Simulation summary

hybrid DFT (HSE06) run on trigonal HgTiTeO6 [P-31c, No. 163] finished: calculated energy band gap = 2.96 eV
r2SCAN+rVV10 shifted to the HSE06 gap run on NH4Sm(C2O4)(SO4)·H2O [P21/c] (remark: 4f levels left out) finished: threshold energy for direct absorption of 1 per micrometer = 5.38 eV, calculated E_onset − Eg = 0.14 eV, threshold energy for direct absorption of 10 per micrometer = 6.53 eV, absorption coefficient at 589 nm from direct transitions = 0.00 per μm, limiting efficiency of a 0.5-micrometre-thick solar cell based on the direct absorption spectrum = 0.0 %